Computed values

crystal & case & functional & remark & result \\
\hline
unpassivated GaAs(110) surface & etch step (*AsH)(*F)GaF2 → the surface without it + GaF3(g) (GaF3 leaving; once the site has reacted with 3 HF), supercell cross-section 1.35 nm² & r2SCAN+rVV10 & it's only for a move to another site; the saddle may be that of another motion; charges from the smooth valence density & atoms-in-molecules charge on the reacting arsenic atom in the transition structure -0.16 e; atoms-in-molecules charge on the reacting fluorine atom in the transition structure -0.76 e \\
bare InAs(110) surface & reaction Si2H6(g) → SiH3* + SiH3* (dissociative adsorption; SiH3 goes to the In atom and SiH3 to the As atom) at two bonded surface atoms (bare In and bare As), periodic surface cell, 1.57 nm² & r2SCAN+rVV10 & - & Bader atomic charge Q(As) of the reacting atom in the transition-state structure -0.90 e; Bader atomic charge Q(In) of the reacting atom in the transition-state structure 0.86 e \\